Computed values

PET-OMat-S (machine-learned potential) gives fcc Rb an energy relative to bcc of -2.71 meV/atom.